## monoclinic MoS4Ta (space group Cm)
r²SCAN+rVV10 results
K_0: 56 GPa

## orthorhombic O5PdS2 (space group Cmcm)
r²SCAN+rVV10 results
K_0: 20 GPa

## BaSrAuBi (space group F-43m)
r²SCAN+rVV10 results
K_0: 38 GPa

## cubic CdCu4Yb (space group F-43m)
r2SCAN results
K_0: 105 GPa

## cubic Ga7Ni3 (space group Im-3m)
r2SCAN results
K_0: 118 GPa

## tetragonal N2RuSr2 (space group I4/mmm)
r2SCAN results
K_0: 73 GPa

## cubic AlNbNi2 (space group Fm-3m)
r2SCAN results
K_0: 199 GPa

## orthorhombic CuS5Sn2Ti (space group Cmc2_1)
r²SCAN+rVV10 results
K_0: 34 GPa